When GdCu<sub>2</sub>I<sub>5</sub> [I4/m] is calculated with DFT-r2SCAN, the calculated VBM–CBM gap is 1.24 eV.
When CsAu<sub>3</sub>SbP [R3m] is calculated with DFT-HSE06, the calculated VBM–CBM gap is 1.66 eV.
When LiMgAlF<sub>6</sub> [P312] is calculated with DFT-HSE06, the calculated E<sub>g</sub>^dir is 10.30 eV.
When NdPbSb<sub>2</sub> [Pmmn] is calculated with r2SCAN+rVV10, the mass density is 8.00 g/cm^3, the energy above the convex hull of competing phases is 29 meV/atom and the electronic DOS g(E<sub>F</sub>) is 0.25 per eV per atom.